{"formula": "Hg5Se3Te2", "sg": "Imm2", "xc": "Stillinger-Weber (force field)", "lowest Γ-point phonon frequency excluding acoustic modes (imaginary reported as negative) [cm⁻¹]": 34.25}
{"formula": "Co4Ni3Pd", "sg": "P2/m", "xc": "MACE-MPA-0 (machine-learned potential)", "lowest Γ-point phonon frequency excluding acoustic modes (imaginary reported as negative) [cm⁻¹]": 89.72}
{"formula": "CoLaZn3", "sg": "No. 221", "xc": "SevenNet-l3i5 (machine-learned potential)", "lowest Γ-point phonon frequency excluding acoustic modes (imaginary reported as negative) [cm⁻¹]": -65.08}
{"formula": "CoIr8", "sg": "No. 139", "xc": "hybrid DFT (HSE06)", "lowest Γ-point phonon frequency excluding acoustic modes (imaginary reported as negative) [cm⁻¹]": 102.0}
{"formula": "CFe3Li", "sg": "No. 221", "xc": "DFT (PBEsol)", "lowest Γ-point phonon frequency excluding acoustic modes (imaginary reported as negative) [cm⁻¹]": 88.43}
{"formula": "Li2NaS6Y3", "sg": "No. 12", "xc": "hybrid DFT (HSE06)", "lowest Γ-point phonon frequency excluding acoustic modes (imaginary reported as negative) [cm⁻¹]": 85.54}
{"formula": "GaInLa4N2", "sg": "No. 187", "xc": "DFT (r2SCAN)", "lowest Γ-point phonon frequency excluding acoustic modes (imaginary reported as negative) [cm⁻¹]": 26.35}
{"formula": "PdSi2V2", "sg": "No. 127", "xc": "SevenNet-l3i5 (machine-learned potential)", "lowest Γ-point phonon frequency excluding acoustic modes (imaginary reported as negative) [cm⁻¹]": 110.0}
{"formula": "CdHgSeTe", "sg": "No. 160", "xc": "Stillinger-Weber (force field)", "lowest Γ-point phonon frequency excluding acoustic modes (imaginary reported as negative) [cm⁻¹]": 50.71}
{"formula": "Rb4ZrTiBi4", "sg": "I222", "xc": "PET-OMat-S (machine-learned potential)", "lowest Γ-point phonon frequency excluding acoustic modes (imaginary reported as negative) [cm⁻¹]": 26.92}
{"formula": "CoPdSn6", "sg": "No. 148", "xc": "SevenNet-0 (machine-learned potential)", "lowest Γ-point phonon frequency excluding acoustic modes (imaginary reported as negative) [cm⁻¹]": 34.18}
{"formula": "C11H12FIN4O3", "sg": "P1", "case": "at 0.5 GPa", "xc": "rVV10", "lowest Γ-point phonon frequency excluding acoustic modes (imaginary reported as negative) [cm⁻¹]": 46.98}
{"formula": "Hf2Ir6NbSc3", "sg": "No. 65", "xc": "MACE-MPA-0 (machine-learned potential)", "lowest Γ-point phonon frequency excluding acoustic modes (imaginary reported as negative) [cm⁻¹]": 69.24}
{"formula": "Au4SbSn", "sg": "No. 99", "xc": "hybrid DFT (HSE06)", "lowest Γ-point phonon frequency excluding acoustic modes (imaginary reported as negative) [cm⁻¹]": 28.82}
{"formula": "LaLiTe2", "sg": "No. 166", "xc": "AM05", "lowest Γ-point phonon frequency excluding acoustic modes (imaginary reported as negative) [cm⁻¹]": 90.85}
{"formula": "Hf3ZrFe4", "sg": "P4/mmm", "xc": "PET-OMat-S (machine-learned potential)", "lowest Γ-point phonon frequency excluding acoustic modes (imaginary reported as negative) [cm⁻¹]": 54.05}
{"formula": "CaO8P2Si", "sg": "No. 15", "xc": "MACE-MPA-0+D3(BJ) (machine-learned potential)", "lowest Γ-point phonon frequency excluding acoustic modes (imaginary reported as negative) [cm⁻¹]": 111.2}
{"formula": "Be4FeSi", "sg": "No. 216", "xc": "PET-OMat-S (machine-learned potential)", "lowest Γ-point phonon frequency excluding acoustic modes (imaginary reported as negative) [cm⁻¹]": 256.2}
{"formula": "Ag4CoNi2Pt", "sg": "No. 107", "xc": "EAM (force field)", "lowest Γ-point phonon frequency excluding acoustic modes (imaginary reported as negative) [cm⁻¹]": 91.48}
{"formula": "FeLa2Se6Ti", "sg": "No. 225", "xc": "MACE-MPA-0 (machine-learned potential)", "lowest Γ-point phonon frequency excluding acoustic modes (imaginary reported as negative) [cm⁻¹]": -99.04}
{"formula": "AlGaIn5P7", "sg": "No. 160", "xc": "PET-OMat-S (machine-learned potential)", "lowest Γ-point phonon frequency excluding acoustic modes (imaginary reported as negative) [cm⁻¹]": 32.84}
{"formula": "CO2", "sg": "R-3c", "case": "at 4 GPa", "xc": "HSE06+D3", "lowest Γ-point phonon frequency excluding acoustic modes (imaginary reported as negative) [cm⁻¹]": 56.62}
{"formula": "As3MnNi4Y2", "sg": "No. 115", "xc": "MACE-MPA-0 (machine-learned potential)", "lowest Γ-point phonon frequency excluding acoustic modes (imaginary reported as negative) [cm⁻¹]": 63.52}
{"formula": "Au3InO6", "sg": "No. 2", "xc": "MACE-MPA-0+D3(BJ) (machine-learned potential)", "lowest Γ-point phonon frequency excluding acoustic modes (imaginary reported as negative) [cm⁻¹]": 79.13}
{"formula": "Co4IrAl5", "sg": "P4/mmm", "xc": "MACE-MPA-0 (machine-learned potential)", "lowest Γ-point phonon frequency excluding acoustic modes (imaginary reported as negative) [cm⁻¹]": 80.32}
{"formula": "CrFe2Si3", "sg": "Cmmm", "xc": "PET-OMat-S (machine-learned potential)", "lowest Γ-point phonon frequency excluding acoustic modes (imaginary reported as negative) [cm⁻¹]": 116.6}
{"formula": "CoPt3Pd4", "sg": "C2/m", "xc": "SevenNet-l3i5 (machine-learned potential)", "lowest Γ-point phonon frequency excluding acoustic modes (imaginary reported as negative) [cm⁻¹]": 57.21}
{"formula": "AsLa3S", "sg": "No. 11", "xc": "PET-MAD-S 1.6 (machine-learned potential)", "lowest Γ-point phonon frequency excluding acoustic modes (imaginary reported as negative) [cm⁻¹]": 67.48}
{"formula": "GeO6PbS", "sg": "No. 149", "xc": "MACE-MPA-0 (machine-learned potential)", "lowest Γ-point phonon frequency excluding acoustic modes (imaginary reported as negative) [cm⁻¹]": 78.26}
{"formula": "C10H16N2O3Se4", "sg": "C2/c", "case": "on the lattice of C10H16N2O3S4", "xc": "rVV10", "lowest Γ-point phonon frequency excluding acoustic modes (imaginary reported as negative) [cm⁻¹]": 16.92}
{"formula": "AgRh7", "sg": "No. 225", "xc": "GFN1-xTB (tight binding)", "lowest Γ-point phonon frequency excluding acoustic modes (imaginary reported as negative) [cm⁻¹]": 108.0}
{"formula": "In2NaNi2", "sg": "No. 12", "xc": "PET-OMat-S (machine-learned potential)", "lowest Γ-point phonon frequency excluding acoustic modes (imaginary reported as negative) [cm⁻¹]": 99.19}